compound; symmetry; case; functional; remark; result
orthorhombic O7P2Zr; Pnnm; p-type conduction; HSE06 + SOC; -; "thermopower at 300 K for a doping level of 1e+18 cm⁻³ 643 μV/K; thermopower at 300 K for a doping level of 1e+19 cm⁻³ 446 μV/K; thermopower at 300 K for a doping level of 1e+20 cm⁻³ 255 μV/K; thermopower at 300 K for a doping level of 1e+21 cm⁻³ 106 μV/K"
Hf2Pd2AlBi; I-42d; holes; r2SCAN + SOC; The undoped crystal's own electrons and holes change the coefficient by 10 μV/K or more up to 10¹⁹ per cm³ at 600 K and up to 10²⁰ at 900 K, and the second set's often at heavier doping and lower temperature too. Those values, of which some even have their sign reversed, hang on the gap, and on giving electrons and holes the same relaxation time. HSE06 gives these bands a gap of 0.56 eV; "thermopower at 300 K for a doping level of 1e+18 cm⁻³ 622 μV/K; thermopower at 300 K for a doping level of 1e+19 cm⁻³ 424 μV/K; thermopower at 300 K for a doping level of 1e+20 cm⁻³ 231 μV/K; thermopower at 300 K for a doping level of 1e+21 cm⁻³ 72 μV/K"
cubic MoZn7; Fm-3m; p-type conduction; r2SCAN + SOC; The undoped crystal's own electrons and holes change the coefficient by 10 μV/K or more up to 10²¹ per cm³ at 300 K, up to 10²¹ at 600 K and up to 10²¹ at 900 K, and the second set's often at heavier doping and lower temperature too. Those values hang on the overlap, and on giving electrons and holes the same relaxation time. HSE06 gives these bands no gap; "thermopower at 300 K for a doping level of 1e+18 cm⁻³ 2 μV/K; thermopower at 300 K for a doping level of 1e+19 cm⁻³ 2 μV/K; thermopower at 300 K for a doping level of 1e+20 cm⁻³ 2 μV/K; thermopower at 300 K for a doping level of 1e+21 cm⁻³ 2 μV/K"
orthorhombic RbOH·H2O; Cmc2_1; p-type conduction; HSE06 + SOC; The holes are so heavy that they may hop rather than move in bands, which the calculation assumes; "thermopower at 300 K for a doping level of 1e+18 cm⁻³ 845 μV/K; thermopower at 300 K for a doping level of 1e+19 cm⁻³ 647 μV/K; thermopower at 300 K for a doping level of 1e+20 cm⁻³ 449 μV/K; thermopower at 300 K for a doping level of 1e+21 cm⁻³ 255 μV/K"
orthorhombic AsO7Y3; Cmcm; mobile electrons; r2SCAN + SOC; -; "thermopower at 300 K for a doping level of 1e+18 cm⁻³ -452 μV/K; thermopower at 300 K for a doping level of 1e+19 cm⁻³ -259 μV/K; thermopower at 300 K for a doping level of 1e+20 cm⁻³ -97 μV/K; thermopower at 300 K for a doping level of 1e+21 cm⁻³ -28 μV/K"
triclinic B2Mg2O5; -; mobile electrons; HSE06 + SOC; -; "thermopower at 300 K for a doping level of 1e+18 cm⁻³ -401 μV/K; thermopower at 300 K for a doping level of 1e+19 cm⁻³ -210 μV/K; thermopower at 300 K for a doping level of 1e+20 cm⁻³ -66 μV/K"
tetragonal O25Ta9V; I-4; mobile electrons; r2SCAN + SOC; -; "thermopower at 300 K for a doping level of 1e+18 cm⁻³ -617 μV/K; thermopower at 300 K for a doping level of 1e+19 cm⁻³ -418 μV/K; thermopower at 300 K for a doping level of 1e+20 cm⁻³ -218 μV/K; thermopower at 300 K for a doping level of 1e+21 cm⁻³ -20 μV/K"
pseudowollastonite-type BaGeO3; -; p-type conduction; HSE06 + SOC; The holes are so heavy that they may hop rather than move in bands, which the calculation assumes; "thermopower at 300 K for a doping level of 1e+18 cm⁻³ 745 μV/K; thermopower at 300 K for a doping level of 1e+19 cm⁻³ 547 μV/K; thermopower at 300 K for a doping level of 1e+20 cm⁻³ 348 μV/K; thermopower at 300 K for a doping level of 1e+21 cm⁻³ 154 μV/K"
monoclinic MoO6Y2; -; mobile electrons; HSE06 + SOC; The electrons are so heavy that they may hop rather than move in bands, which the calculation assumes; "thermopower at 300 K for a doping level of 1e+18 cm⁻³ -762 μV/K; thermopower at 300 K for a doping level of 1e+19 cm⁻³ -563 μV/K; thermopower at 300 K for a doping level of 1e+20 cm⁻³ -365 μV/K; thermopower at 300 K for a doping level of 1e+21 cm⁻³ -165 μV/K"
orthorhombic N6Sr; Fddd; p-type conduction; r2SCAN + SOC; The holes are so heavy that they may hop rather than move in bands, which the calculation assumes; "thermopower at 300 K for a doping level of 1e+18 cm⁻³ 788 μV/K; thermopower at 300 K for a doping level of 1e+19 cm⁻³ 590 μV/K; thermopower at 300 K for a doping level of 1e+20 cm⁻³ 391 μV/K; thermopower at 300 K for a doping level of 1e+21 cm⁻³ 192 μV/K"
rhombohedral P2S6Sn2; R-3; mobile electrons; r2SCAN + SOC; -; "thermopower at 300 K for a doping level of 1e+18 cm⁻³ -642 μV/K; thermopower at 300 K for a doping level of 1e+19 cm⁻³ -443 μV/K; thermopower at 300 K for a doping level of 1e+20 cm⁻³ -246 μV/K; thermopower at 300 K for a doping level of 1e+21 cm⁻³ -69 μV/K"
tetragonal BeSb2Sn; I-42d; p-type conduction; r2SCAN + SOC; The undoped crystal's own electrons and holes change the coefficient by 10 μV/K or more up to 10¹⁹ per cm³ at 300 K, up to 10¹⁹ at 600 K and up to 10²⁰ at 900 K, and the second set's often at heavier doping and lower temperature too. Those values hang on the gap, and on giving electrons and holes the same relaxation time. r2SCAN usually makes a gap too narrow. HSE06 gives these bands a gap of 0.37 eV; "thermopower at 300 K for a doping level of 1e+18 cm⁻³ 70 μV/K; thermopower at 300 K for a doping level of 1e+19 cm⁻³ 174 μV/K; thermopower at 300 K for a doping level of 1e+20 cm⁻³ 67 μV/K"
pyrite-type MgO2; -; p-type conduction; r2SCAN + SOC; -; "thermopower at 300 K for a doping level of 1e+18 cm⁻³ 768 μV/K; thermopower at 300 K for a doping level of 1e+19 cm⁻³ 570 μV/K; thermopower at 300 K for a doping level of 1e+20 cm⁻³ 372 μV/K; thermopower at 300 K for a doping level of 1e+21 cm⁻³ 182 μV/K"
LiMgAs; F-43m; holes; HSE06 + SOC; -; "thermopower at 300 K for a doping level of 1e+18 cm⁻³ 513 μV/K; thermopower at 300 K for a doping level of 1e+19 cm⁻³ 318 μV/K; thermopower at 300 K for a doping level of 1e+20 cm⁻³ 149 μV/K; thermopower at 300 K for a doping level of 1e+21 cm⁻³ 54 μV/K"
monoclinic N6Sc5Y; C2/m; mobile electrons; r2SCAN + SOC; The undoped crystal's own electrons and holes change the coefficient by 10 μV/K or more up to 10¹⁹ per cm³ at 600 K and up to 10¹⁹ at 900 K, and the second set's often at heavier doping and lower temperature too. Those values hang on the gap, and on giving electrons and holes the same relaxation time. r2SCAN usually makes a gap too narrow. HSE06 gives these bands a gap of 0.94 eV; "thermopower at 300 K for a doping level of 1e+18 cm⁻³ -450 μV/K; thermopower at 300 K for a doping level of 1e+19 cm⁻³ -257 μV/K; thermopower at 300 K for a doping level of 1e+20 cm⁻³ -96 μV/K; thermopower at 300 K for a doping level of 1e+21 cm⁻³ -23 μV/K"
Y3In3ZrSe8; R-3m; electrons; r2SCAN + SOC; The undoped crystal's own electrons and holes change the coefficient by 10 μV/K or more up to 10¹⁸ per cm³ at 300 K, up to 10¹⁹ at 600 K and up to 10²⁰ at 900 K, and the second set's often at heavier doping and lower temperature too. Those values, of which some even have their sign reversed, hang on the gap, and on giving electrons and holes the same relaxation time. r2SCAN usually makes a gap too narrow. HSE06 gives these bands a gap of 0.48 eV; "thermopower at 300 K for a doping level of 1e+18 cm⁻³ -398 μV/K; thermopower at 300 K for a doping level of 1e+19 cm⁻³ -318 μV/K; thermopower at 300 K for a doping level of 1e+20 cm⁻³ -133 μV/K; thermopower at 300 K for a doping level of 1e+21 cm⁻³ -41 μV/K"
rhombohedral ErLiS2; R-3m; p-type conduction; DFT-HSE06; -; "thermopower at 300 K for a doping level of 1e+18 cm⁻³ 577 μV/K; thermopower at 300 K for a doping level of 1e+19 cm⁻³ 378 μV/K; thermopower at 300 K for a doping level of 1e+20 cm⁻³ 181 μV/K; thermopower at 300 K for a doping level of 1e+21 cm⁻³ 60 μV/K"
CdGaSbSe; R3m; electrons; r2SCAN + SOC; The undoped crystal's own electrons and holes change the coefficient by 10 μV/K or more up to 10¹⁸ per cm³ at 900 K, and the second set's often at heavier doping and lower temperature too. Those values hang on the gap, and on giving electrons and holes the same relaxation time. r2SCAN usually makes a gap too narrow. HSE06 gives these bands a gap of 0.74 eV; "thermopower at 300 K for a doping level of 1e+18 cm⁻³ -152 μV/K; thermopower at 300 K for a doping level of 1e+19 cm⁻³ -52 μV/K"
tetragonal Al2MgTe4; I-4; p-type conduction; r2SCAN + SOC; -; "thermopower at 300 K for a doping level of 1e+18 cm⁻³ 551 μV/K; thermopower at 300 K for a doping level of 1e+19 cm⁻³ 354 μV/K; thermopower at 300 K for a doping level of 1e+20 cm⁻³ 170 μV/K; thermopower at 300 K for a doping level of 1e+21 cm⁻³ 55 μV/K"
orthorhombic BO4SrY; Pnma; p-type conduction; HSE06 + SOC; -; "thermopower at 300 K for a doping level of 1e+18 cm⁻³ 698 μV/K; thermopower at 300 K for a doping level of 1e+19 cm⁻³ 500 μV/K; thermopower at 300 K for a doping level of 1e+20 cm⁻³ 304 μV/K; thermopower at 300 K for a doping level of 1e+21 cm⁻³ 122 μV/K"
La3AgGeS7; P63; electrons; r2SCAN + SOC; -; "thermopower at 300 K for a doping level of 1e+18 cm⁻³ -570 μV/K; thermopower at 300 K for a doping level of 1e+19 cm⁻³ -373 μV/K; thermopower at 300 K for a doping level of 1e+20 cm⁻³ -183 μV/K; thermopower at 300 K for a doping level of 1e+21 cm⁻³ -52 μV/K"
SnP3; R-3m; electrons; r2SCAN + SOC; The undoped crystal's own electrons and holes change the coefficient by 10 μV/K or more up to 10²¹ per cm³ at 300 K, up to 10²¹ at 600 K and up to 10²¹ at 900 K, and the second set's often at heavier doping and lower temperature too. Those values, of which some even have their sign reversed, hang on the overlap, and on giving electrons and holes the same relaxation time. r2SCAN can close a real gap. HSE06 gives these bands no gap; "thermopower at 300 K for a doping level of 1e+18 cm⁻³ 3 μV/K; thermopower at 300 K for a doping level of 1e+19 cm⁻³ 3 μV/K; thermopower at 300 K for a doping level of 1e+20 cm⁻³ 3 μV/K; thermopower at 300 K for a doping level of 1e+21 cm⁻³ 4 μV/K"
monoclinic SSiTe; P2_1/c; p-type conduction; r2SCAN + SOC; -; "thermopower at 300 K for a doping level of 1e+18 cm⁻³ 685 μV/K; thermopower at 300 K for a doping level of 1e+19 cm⁻³ 486 μV/K; thermopower at 300 K for a doping level of 1e+20 cm⁻³ 292 μV/K; thermopower at 300 K for a doping level of 1e+21 cm⁻³ 120 μV/K"
Al2SiTe; I-42d; holes; HSE06 + SOC; -; "thermopower at 300 K for a doping level of 1e+18 cm⁻³ 432 μV/K; thermopower at 300 K for a doping level of 1e+19 cm⁻³ 256 μV/K; thermopower at 300 K for a doping level of 1e+20 cm⁻³ 130 μV/K; thermopower at 300 K for a doping level of 1e+21 cm⁻³ 47 μV/K"
triclinic Ge2H2Na2O8Sn; P-1; mobile electrons; HSE06 + SOC; -; "thermopower at 300 K for a doping level of 1e+18 cm⁻³ -380 μV/K; thermopower at 300 K for a doping level of 1e+19 cm⁻³ -192 μV/K; thermopower at 300 K for a doping level of 1e+20 cm⁻³ -58 μV/K"
AlF6LiSr (LiSAF); -; mobile electrons; HSE06 + SOC; -; "thermopower at 300 K for a doping level of 1e+18 cm⁻³ -421 μV/K; thermopower at 300 K for a doping level of 1e+19 cm⁻³ -228 μV/K; thermopower at 300 K for a doping level of 1e+20 cm⁻³ -76 μV/K"
CaHgO2; R-3m; electrons; HSE06 + SOC; -; "thermopower at 300 K for a doping level of 1e+18 cm⁻³ -599 μV/K; thermopower at 300 K for a doping level of 1e+19 cm⁻³ -402 μV/K; thermopower at 300 K for a doping level of 1e+20 cm⁻³ -210 μV/K; thermopower at 300 K for a doping level of 1e+21 cm⁻³ -65 μV/K"
monoclinic BeP2; P2_1/c; p-type conduction; r2SCAN + SOC; -; "thermopower at 300 K for a doping level of 1e+18 cm⁻³ 515 μV/K; thermopower at 300 K for a doping level of 1e+19 cm⁻³ 318 μV/K; thermopower at 300 K for a doping level of 1e+20 cm⁻³ 134 μV/K; thermopower at 300 K for a doping level of 1e+21 cm⁻³ 30 μV/K"
orthorhombic LiO3Ta; Cmcm; mobile electrons; HSE06 + SOC; -; "thermopower at 300 K for a doping level of 1e+18 cm⁻³ -473 μV/K; thermopower at 300 K for a doping level of 1e+19 cm⁻³ -280 μV/K; thermopower at 300 K for a doping level of 1e+20 cm⁻³ -119 μV/K; thermopower at 300 K for a doping level of 1e+21 cm⁻³ -31 μV/K"
tetragonal O4TbV; I4_1/amd; mobile electrons; r2SCAN + SOC; -; "thermopower at 300 K for a doping level of 1e+18 cm⁻³ -514 μV/K; thermopower at 300 K for a doping level of 1e+19 cm⁻³ -318 μV/K; thermopower at 300 K for a doping level of 1e+20 cm⁻³ -139 μV/K; thermopower at 300 K for a doping level of 1e+21 cm⁻³ -37 μV/K"
MgPtAu2O4; P2/m; electrons; HSE06 + SOC; -; "thermopower at 300 K for a doping level of 1e+18 cm⁻³ -521 μV/K; thermopower at 300 K for a doping level of 1e+19 cm⁻³ -326 μV/K; thermopower at 300 K for a doping level of 1e+20 cm⁻³ -150 μV/K; thermopower at 300 K for a doping level of 1e+21 cm⁻³ -49 μV/K"
orthorhombic O7STe2; Pmn2_1; mobile electrons; r2SCAN + SOC; -; "thermopower at 300 K for a doping level of 1e+18 cm⁻³ -657 μV/K; thermopower at 300 K for a doping level of 1e+19 cm⁻³ -459 μV/K; thermopower at 300 K for a doping level of 1e+20 cm⁻³ -267 μV/K; thermopower at 300 K for a doping level of 1e+21 cm⁻³ -103 μV/K"